DFT results

compound	symmetry	theory	Drude plasma frequency [eV]
NiCu$_7$	Fm$\bar{3}$m, no. 225	r2SCAN, from the optical spectrum	6.30
BaCdGa$_3$	I$\bar{4}$m2, no. 119	r2SCAN, from the optical spectrum	4.67